{"formula": "rhombohedral AlInSe₆Zn₃", "sg": "R3", "case": "biaxially strained by +1.5% in the (0001) plane", "xc": "r²SCAN", "CBM effective mass [m₀]": 0.17}
{"formula": "monoclinic C₆H₈N₂O₂", "sg": "P2₁/c", "case": "biaxially strained by +1.2% in the (001) plane", "xc": "r2SCAN+D4", "remark": "doubtful: the cell may not be fully relaxed", "CBM effective mass [m₀]": 2.69}